Calculated properties

Within TM, a (100)-oriented tetragonal Sn5SSe4 surface (space group I4/mmm, no. 139) (thickness t = 8.4 Å) is found to have an electron affinity of 3.82 eV.